First-principles data

1. LuScB2S6 [R-3, rhombohedral]: HSE03 calculated maximum gap around the Fermi energy 2.447 eV, calculated occupied-unoccupied gap 2.447 eV